When Mn(SO2)2(AsF6)2 (space group Fdd2) is calculated with r2SCAN+U, the bulk over shear modulus is 1.90, the longitudinal sound speed is 2.57 km/s, the transverse sound speed is 1.43 km/s, the mean sound speed is 1.59 km/s, the Debye temperature is 193 K and the minimum lattice thermal conductivity is 0.50 W/(m K).